Calculated properties

Zn6SeSTe4 (P3) by LDA → electron effective mass m* 0.11 m_0
Ga2Al4NP5 (P3m1) by HSE06 → calculated band gap 0.64 eV
MnNbP2 (P-3m1, #164) by MACE-MPA-0 (machine-learned potential) → atomic volume 14.2 A^3/atom
Ge6SSe2Te3 (C2/m, #12) by PBE → atomic volume 24.4 A^3/atom
WMoS2Se2 (P3m1, #156), (0001) in-plane biaxial strain of +2%, no out-of-plane cell relaxation by GFN1-xTB (tight binding) (remark: without LO-TO splitting) → highest Γ-point phonon frequency 408 cm^-1
ordered Sn0.1875Si0.3125Ge0.5 (Cm, #8), ordered Cm structure with 50% unlike-atom pairs by PET-OMat-S (machine-learned potential) (remark: without LO-TO splitting) → highest Γ-point phonon frequency 379 cm^-1
3R-WS2 (R3m), -1.2% biaxial strain in the (0001) plane by MS2 → electron effective mass m* 0.50 m_0
HgInGaTe4 (I-4, #82), under biaxial strain of +2.25% in the (001) plane by LDA → harmonic average of the effective mass of holes over crystal directions 0.138 m_0